Calculated properties

HfNCl (R-3m, no. 166); GGA-PBE; magnetic moment 0.00 Bohr magnetons per atom